DFT results

Calculations on Ti8Pb3SiN4 (space group R-3m, no. 166) with BEEF-vdW (remark: doubtful: it includes the strain energy of another functional's geometry) yield a mixing enthalpy with respect to R-3m Ti2PbN and R-3m Ti2SiN of 37.69 meV/atom.